With SevenNet-l3i5 (machine-learned potential), we obtain for Li₃Co₂VO₆ (space group No. 12) a polycrystalline shear modulus in the Voigt-Reuss-Hill approximation of 42.05 GPa, a Hill Young's modulus EH of 111.9 GPa, a Voigt-Reuss-Hill Poisson ratio ν_VRH of 0.330, an isotropic aggregate VP of 6.066 km s⁻¹, a transverse wave speed cT in a polycrystalline solid of 3.053 km s⁻¹ and a ΘD (elastic) of 494.4 K.
With PBEsol, we obtain for Ga₃P₂Sb (space group No. 119) a polycrystalline shear modulus in the Voigt-Reuss-Hill approximation of 42.60 GPa, a Hill Young's modulus EH of 106.5 GPa, a C11 of 137.7 GPa, a C12 of 24.93 GPa and a C13 of 50.46 GPa.
With PET-OMat-S (machine-learned potential), we obtain for Cu₂V₂O₇ (copper(II) pyrovanadate) (space group No. 12) a polycrystalline shear modulus in the Voigt-Reuss-Hill approximation of 17.55 GPa, a Hill Young's modulus EH of 44.58 GPa, a Voigt-Reuss-Hill Poisson ratio ν_VRH of 0.270, an isotropic aggregate VP of 4.027 km s⁻¹, a transverse wave speed cT in a polycrystalline solid of 2.259 km s⁻¹ and a ΘD (elastic) of 303.7 K.
With MACE-MPA-0 (machine-learned potential), we obtain for Fe₆ZnGa (space group No. 10) a polycrystalline shear modulus in the Voigt-Reuss-Hill approximation of 61.27 GPa, a Hill Young's modulus EH of 162.2 GPa, a Voigt-Reuss-Hill Poisson ratio ν_VRH of 0.324, an isotropic aggregate VP of 5.479 km s⁻¹, a transverse wave speed cT in a polycrystalline solid of 2.796 km s⁻¹ and a ΘD (elastic) of 402.4 K.
Calculations on Zn₂BVO₆ (space group No. 146) with PET-OMat-S (machine-learned potential) yield a polycrystalline shear modulus in the Voigt-Reuss-Hill approximation of 49.43 GPa, a Hill Young's modulus EH of 131.4 GPa, a C11 of 256.8 GPa, a C12 of 109.4 GPa, a C13 of 59.26 GPa and a C33 of 204.7 GPa.
With PET-OMat-S (machine-learned potential), we obtain for PdPt₂Te₃ (space group No. 36) a polycrystalline shear modulus in the Voigt-Reuss-Hill approximation of 12.95 GPa and a Hill Young's modulus EH of 37.17 GPa.
Calculations on Cr₄AlGeC₂ (space group No. 187) with PET-OMat-S (machine-learned potential) yield a polycrystalline shear modulus in the Voigt-Reuss-Hill approximation of 96.22 GPa, a Hill Young's modulus EH of 243.5 GPa, a C11 of 295.0 GPa, a C12 of 89.37 GPa, a C13 of 123.3 GPa and a C33 of 295.1 GPa.
With PET-OMat-S (machine-learned potential), we obtain for GaAl₂As₂Sb (space group No. 156) a polycrystalline shear modulus in the Voigt-Reuss-Hill approximation of 32.81 GPa, a Hill Young's modulus EH of 82.25 GPa, a C11 of 102.7 GPa, a C12 of 32.81 GPa, a C13 of 28.08 GPa and a C33 of 117.7 GPa.
Calculations on antifluorite dipotassium sulfide with PBE yield a polycrystalline shear modulus in the Voigt-Reuss-Hill approximation of 9.71 GPa, a Hill Young's modulus EH of 24.77 GPa, a C11 of 34.23 GPa, a C12 of 10.49 GPa and a C44 of 8.49 GPa.
With PET-OMat-S (machine-learned potential), we obtain for InAl₂Bi₃ (space group No. 156) a polycrystalline shear modulus in the Voigt-Reuss-Hill approximation of 17.52 GPa, a Hill Young's modulus EH of 45.03 GPa, a C11 of 61.96 GPa, a C12 of 23.58 GPa, a C13 of 18.75 GPa and a C33 of 68.15 GPa.
Calculations on WMoSe₄ (space group No. 187) with rev-vdW-DF2 yield a polycrystalline shear modulus in the Voigt-Reuss-Hill approximation of 36.40 GPa, a Hill Young's modulus EH of 87.86 GPa, a C11 of 184.0 GPa, a C12 of 39.91 GPa and a C13 of 11.67 GPa.
Calculations on Mg₂SeTe (space group No. 160) with r²SCAN yield a polycrystalline shear modulus in the Voigt-Reuss-Hill approximation of 15.50 GPa, a Hill Young's modulus EH of 41.45 GPa, a C11 of 67.44 GPa, a C12 of 31.25 GPa and a C13 of 27.50 GPa.
With MACE-MPA-0 (machine-learned potential), we obtain for InGaAsSb (space group No. 25) a polycrystalline shear modulus in the Voigt-Reuss-Hill approximation of 21.85 GPa, a Hill Young's modulus EH of 56.80 GPa, a Voigt-Reuss-Hill Poisson ratio ν_VRH of 0.300, a Vickers hardness (empirical model) of 3.299 GPa, an isotropic aggregate VP of 3.794 km s⁻¹ and a transverse wave speed cT in a polycrystalline solid of 2.028 km s⁻¹.
With MACE-MPA-0 (machine-learned potential), we obtain for CoPt₂Si₆ (space group No. 71) a polycrystalline shear modulus in the Voigt-Reuss-Hill approximation of 29.72 GPa, a Hill Young's modulus EH of 83.62 GPa, a Voigt-Reuss-Hill Poisson ratio ν_VRH of 0.407, an isotropic aggregate VP of 5.031 km s⁻¹, a transverse wave speed cT in a polycrystalline solid of 1.994 km s⁻¹ and a ΘD (elastic) of 271.2 K.
With EAM (force field), we obtain for beta-TiPt (remark: doubtful: the cell is unstable against strain in DFT) a polycrystalline shear modulus in the Voigt-Reuss-Hill approximation of 27.62 GPa, a Hill Young's modulus EH of 78.60 GPa, a C11 of 173.5 GPa, a C12 of 167.7 GPa and a C44 of 78.65 GPa.
With PET-MAD-S 1.6 (machine-learned potential), we obtain for SnGe (space group No. 186) a polycrystalline shear modulus in the Voigt-Reuss-Hill approximation of 27.46 GPa, a Hill Young's modulus EH of 69.87 GPa, an energy relative to the P-3m1 phase of -99.57 meV per atom, a Voigt-Reuss-Hill Poisson ratio ν_VRH of 0.272, a Vickers hardness (empirical model) of 4.147 GPa and an isotropic aggregate VP of 4.006 km s⁻¹.
With PET-OMat-S (machine-learned potential), we obtain for Cd₆Se₃TeS₂ (space group No. 3) a polycrystalline shear modulus in the Voigt-Reuss-Hill approximation of 19.32 GPa, a Hill Young's modulus EH of 51.16 GPa, a Voigt-Reuss-Hill Poisson ratio ν_VRH of 0.324, an isotropic aggregate VP of 3.572 km s⁻¹, a transverse wave speed cT in a polycrystalline solid of 1.823 km s⁻¹ and a ΘD (elastic) of 204.6 K.
Calculations on In₄TeSeS₂ (space group No. 156) with PBE+D3(BJ) yield a polycrystalline shear modulus in the Voigt-Reuss-Hill approximation of 14.16 GPa, a Hill Young's modulus EH of 36.32 GPa, a C11 of 62.18 GPa, a C12 of 22.74 GPa, a C13 of 15.05 GPa and a C33 of 34.30 GPa.
Calculations on ScInGa2O6 (space group R3) with MACE-MPA-0 (machine-learned potential) yield a polycrystalline shear modulus in the Voigt-Reuss-Hill approximation of 74.50 GPa, a Hill Young's modulus EH of 196.0 GPa, a C11 of 299.3 GPa, a C12 of 145.9 GPa, a C13 of 113.2 GPa and a C33 of 262.1 GPa.
Calculations on W₂MoSi₆ (space group No. 21) with PET-OMAD-S+D3(BJ) (machine-learned potential) yield a polycrystalline shear modulus in the Voigt-Reuss-Hill approximation of 149.4 GPa, a Hill Young's modulus EH of 367.7 GPa, a Voigt-Reuss-Hill Poisson ratio ν_VRH of 0.231, an isotropic aggregate VP of 6.863 km s⁻¹, a transverse wave speed cT in a polycrystalline solid of 4.061 km s⁻¹ and a ΘD (elastic) of 571.4 K.
With SevenNet-l3i5 (machine-learned potential), we obtain for InGa₄As₅ (space group No. 44) a polycrystalline shear modulus in the Voigt-Reuss-Hill approximation of 28.42 GPa and a Hill Young's modulus EH of 73.03 GPa.
With PET-MAD-S 1.6 (machine-learned potential), we obtain for BaHfMoO₆ (space group No. 216) a polycrystalline shear modulus in the Voigt-Reuss-Hill approximation of 103.4 GPa, a Hill Young's modulus EH of 261.2 GPa, a C11 of 390.1 GPa, a C12 of 80.12 GPa and a C44 of 78.44 GPa.
With PET-OMAD-S (machine-learned potential), we obtain for L12 ScIn₃ a polycrystalline shear modulus in the Voigt-Reuss-Hill approximation of 26.52 GPa, a Hill Young's modulus EH of 69.76 GPa, a C11 of 95.53 GPa, a C12 of 46.62 GPa, a C44 of 27.99 GPa and a Voigt-Reuss-Hill Poisson ratio ν_VRH of 0.315.
Calculations on LaZn₂AlAs (space group No. 129) with PET-OMat-S (machine-learned potential) yield a polycrystalline shear modulus in the Voigt-Reuss-Hill approximation of 22.45 GPa, a Hill Young's modulus EH of 60.61 GPa, a C11 of 96.42 GPa, a C12 of 49.25 GPa, a C13 of 52.38 GPa and a C33 of 106.5 GPa.